Within PBEsol, Al$_3$Co$_2$Ru (P4/mmm) is found to have an elastic stiffness constant C$_{33}$ of 350.2 GPa, an elastic stiffness constant C$_{44}$ of 137.3 GPa, a Poisson's ratio (Voigt–Reuss–Hill average) of 0.243, a polycrystalline longitudinal sound velocity of 7.253 km/s, an aggregate shear-wave velocity V$_S$ of 4.227 km/s and a Θ$_D$ (elastic) of 610.3 K.
Mo$_3$NbTi$_2$N$_6$ (R3) was studied in PBEsol, where its elastic stiffness constant C$_{33}$ equals 816.3 GPa, its elastic stiffness constant C$_{44}$ equals 274.1 GPa, its Poisson's ratio (Voigt–Reuss–Hill average) equals 0.235, its polycrystalline longitudinal sound velocity equals 8.960 km/s, its aggregate shear-wave velocity V$_S$ equals 5.273 km/s and its Θ$_D$ (elastic) equals 813.3 K.
Within HSE06, Al$_3$Ti$_3$Si$_2$C$_4$ (P$\bar{3}$m1) is found to have an elastic stiffness constant C$_{33}$ of 342.2 GPa, an elastic stiffness constant C$_{44}$ of 19.59 GPa and a Poisson's ratio (Voigt–Reuss–Hill average) of 0.344.
Within PBEsol, WC-type zirconium monotelluride is found to have an elastic stiffness constant C$_{33}$ of 205.3 GPa, an elastic stiffness constant C$_{44}$ of 114.4 GPa, a Poisson's ratio (Voigt–Reuss–Hill average) of 0.251, a polycrystalline longitudinal sound velocity of 4.928 km/s, an aggregate shear-wave velocity V$_S$ of 2.840 km/s and a Θ$_D$ (elastic) of 328.6 K.
RbKBaSnI6 (R3) was studied in HSE06, where its elastic stiffness constant C$_{33}$ equals 14.67 GPa, its elastic stiffness constant C$_{44}$ equals 5.87 GPa, its Γ-point frequency of the computational cell's topmost phonon branch equals 103.3 cm⁻¹, its excess enthalpy over a mechanical mixture of R3 K$_2$BaSnI$_6$ and R3 Rb$_2$BaSnI$_6$ equals 1.369 meV/atom, its Poisson's ratio (Voigt–Reuss–Hill average) equals 0.359 and its polycrystalline longitudinal sound velocity equals 2.264 km/s.
Nb2Ni (I4/mcm) was studied in HSE06, where its elastic stiffness constant C$_{33}$ equals 347.5 GPa, its elastic stiffness constant C$_{44}$ equals 69.21 GPa, its Γ-point frequency of the computational cell's topmost phonon branch equals 336.1 cm⁻¹, its Poisson's ratio (Voigt–Reuss–Hill average) equals 0.369, its polycrystalline longitudinal sound velocity equals 5.739 km/s and its aggregate shear-wave velocity V$_S$ equals 2.612 km/s.
Within PBEsol, Mo$_4$NiNb$_3$ (P4/mmm) is found to have an elastic stiffness constant C$_{33}$ of 385.8 GPa, an elastic stiffness constant C$_{44}$ of 66.27 GPa, a Poisson's ratio (Voigt–Reuss–Hill average) of 0.340, a polycrystalline longitudinal sound velocity of 5.996 km/s, an aggregate shear-wave velocity V$_S$ of 2.956 km/s and a Θ$_D$ (elastic) of 396.4 K.
Within PBEsol, ordered In$_{0.25}$Ga$_{0.75}$P$_{0.5}$Sb$_{0.5}$ (P3m1) is found to have an elastic stiffness constant C$_{33}$ of 131.1 GPa, an elastic stiffness constant C$_{44}$ of 27.88 GPa, a Poisson's ratio (Voigt–Reuss–Hill average) of 0.270, a hardness (Vickers, empirical estimate) of 4.963 GPa, a polycrystalline longitudinal sound velocity of 4.518 km/s and an aggregate shear-wave velocity V$_S$ of 2.536 km/s.